First-principles data

ZnPtSb in #216; DFT-r2SCAN; ΔE_f -0.5 eV/atom
Nb3SiB5 in #189; DFT-r2SCAN; ΔE_f -0.5 eV/atom
ordered Ba0.125Ca0.875BrF in #25; vdW-DF3-opt2; ΔE_f -3.1 eV/atom
ReO2F in #74; vdW-DF-cx; ΔE_f -1.8 eV/atom
Rh2LiP2 in #139; DFT-r2SCAN; ΔE_f -0.8 eV/atom
PtBa2 in #164; r²SCAN+rVV10; ΔE_f -0.7 eV/atom
LaNiSi in I41md; r²SCAN+rVV10; ΔE_f -0.7 eV/atom
Mg3Ti2B10 in P6/mmm; DFT-r2SCAN; ΔE_f -0.6 eV/atom
Mg3Pt5 in Cmmm; DFT-r2SCAN; ΔE_f -0.8 eV/atom
BiNaO2 in #15; DFT-r2SCAN; ΔE_f -1.5 eV/atom
ThBe2H3 in P-3m1; DFT-r2SCAN; ΔE_f -0.2 eV/atom
InK3Br2Cl2 in #65; r²SCAN+rVV10; ΔE_f -1.8 eV/atom
SnPbHg2 in #123; DFT-r2SCAN; ΔE_f 0.1 eV/atom
Rh3Tc4B2C2 in #69; DFT-r2SCAN; ΔE_f 0.0 eV/atom
KMo3S3 in P63/m; r²SCAN+rVV10; ΔE_f -0.9 eV/atom
ordered Na0.5Li0.5CuTe in #115; DFT-HSE06; ΔE_f -0.6 eV/atom
LuSeCl in #60; r²SCAN+D4; ΔE_f -2.3 eV/atom
ordered BaMg1.5Cd0.5 in #166; DFT-r2SCAN; ΔE_f -0.1 eV/atom
LaB2C6 in #191; DFT-r2SCAN; ΔE_f -0.2 eV/atom
Pb2GeS4 in C2/c; r²SCAN+rVV10; ΔE_f -0.5 eV/atom
Al2Zn2La in #139; DFT-r2SCAN; ΔE_f -0.5 eV/atom
Pd3SrB2 in #191; DFT-PBEsol; ΔE_f -0.4 eV/atom
Bi3Te2Cl5 in #143; r²SCAN+rVV10; ΔE_f -0.9 eV/atom
KGeAs in R3m; r²SCAN+rVV10; ΔE_f -0.4 eV/atom